First-principles data

Calculations on orthorhombic Rb2CuCl3 (Pnma) with r2SCAN+rVV10 yield a stiffness matrix element C11 of 41.9 GPa, a stiffness matrix element C12 of 10.3 GPa, a stiffness matrix element C13 of 16.7 GPa, a stiffness matrix element C22 of 36.8 GPa, a stiffness matrix element C23 of 21.1 GPa and a stiffness matrix element C33 of 40.3 GPa.

With r2SCAN meta-GGA, we obtain for monoclinic Hf2ZnAs (P21/m) a V_zz(Zn) of -5.25 ×10²¹ V/m², a Zn-site field-gradient asymmetry parameter of 0.46, a Zn quadrupolar coupling constant C_Q (absolute value) of 15.5 MHz, a highest pure quadrupole resonance frequency of zinc of 4.47 MHz, a V_zz(As) of 4.58 ×10²¹ V/m² and an As-site field-gradient asymmetry parameter of 0.52.

Calculations on KTl3Sb2Se6 (C2/m) with r2SCAN+rVV10 yield a volume of 28.4 Å^3/atom.

With r2SCAN meta-GGA, we obtain for tetragonal Ag4SbSe5 (I4/m) a calculated fundamental gap including spin–orbit effects of 0.00 eV.

With r2SCAN meta-GGA, we obtain for cubic double perovskite NaBa2OsO6 an ε_2 at 3 eV excluding the intraband (Drude) term of 8.0 and an ε_2 at 5 eV excluding the intraband (Drude) term of 0.56.

With r2SCAN meta-GGA, we obtain for triclinic Cu2InRuO6 (P-1) a hole mass 17° off [101] of 2.4 m0, a hole effective mass at 28 degrees from the direction perpendicular to the bc plane of 4.0 m0 and a hole effective mass m_h* at 27° from the b* axis of 12 m0.

Calculations on rhombohedral Rb3PaPu3Se8 (R-3m) with r2SCAN+rVV10 shifted to the HSE06 gap yield a long-wavelength index of refraction of 2.25, a high-frequency dielectric constant ε_∞ of 5.06, a refractive index n (λ = 589 nm) of 2.55, a long-wavelength refractive-index anisotropy of 0.296, a birefringence Δn at 589 nm of 0.613 and a direct absorption edge (α = 1 μm⁻¹) of 1.90 eV.

Calculations on monoclinic CrMnP2 (P21/m) with r2SCAN meta-GGA yield a Cr 3d orbital occupancy per atom of 5.1, a DOS-weighted average of E − E_F over occupied Cr 3d states of -2.47 eV, a Mn 3d orbital occupancy per atom of 5.6, a DOS-weighted average of E − E_F over occupied Mn 3d states of -3.25 eV, a P 3p orbital occupancy per atom of 3.8 and a DOS-weighted average of E − E_F over occupied P 3p states of -4.02 eV.